Simulation summary

[DFT (PBEsol)] ordered Hg0.5Zn0.5S (space group #156): formation energy = -0.46 eV per atom
[DFT (r2SCAN)] alpha-Sr2VO4 (space group I4/mmm): density of states within about 0.4 eV of the Fermi level = 0.268 states/eV per atom, spin polarisation near the Fermi level = 93.33 %, largest spin moment on one atom = 0.784 μB
[DFT (PBE)] ordered CuGa0.5Al0.5O2(001) surface (space group #58), thickness t = 4.4 Å: calculated smallest direct gap = 0.794 eV
[PBE+D3(BJ)] ordered MoS0.25SeTe0.75 (space group #156), Se_Te× (site 1 of 3), 48-atom supercell, elemental reference states: formation energy = -0.73 eV